DFT results

gaseous OsMe4, name: tetramethylosmium; CCSD(T)//ωB97X-D3(BJ) (remark: not checked against measurements); vertical ionization potential: 7.32 eV; adiabatic IE: 7.24 eV; adiabatic electron affinity EA_ad: 0.33 eV; negative-ion vertical detachment energy: 1.37 eV
reaction MoO2I2(g) + 2/9 (CH3)3CNH2(g) → Mo(s) + 8/9 CO2(g) + 1/9 N2(g) + 2/9 H2O(g) + 2 HI(g); optB88-vdW//rev-vdW-DF2 (remark: this method missed its lab check, putting depositions too far uphill); electronic reaction energy ΔE_r: 2.17 eV; Gibbs reaction energy at 200 °C, all gases at 1 bar each: 0.72 eV; Gibbs reaction energy at 300 °C, all gases at 1 bar each: 0.46 eV; Gibbs reaction energy at 400 °C, all gases at 1 bar each: 0.21 eV
3R-MoS2 in R3m, Fe on Mo's site; DD-RSH-CAM (remark: less sure for a partly filled d or f shell; this method missed its lab check); (-/0) acceptor level above the valence band: 0.40 eV; (-/0) acceptor level below the conduction band: 0.98 eV; (2-/-) double acceptor level above the valence band: 0.91 eV; (2-/-) double acceptor level below the conduction band: 0.47 eV
a-Ga₂O₃, O atom (bonded to 3 Ga; 3.30 Å from the defect) at interstitial H (charge +1; as a hydroxyl; nearest metals Ga at 2.5 Å, Ga at 2.7 Å, Ga at 2.8 Å, Ga at 2.8 Å and Ga at 2.8 Å); LAK on r2SCAN geometries (remark: such values missed their lab check; a learned potential made the glass); oxygen-17 quadrupolar coupling C_Q: 3.78 MHz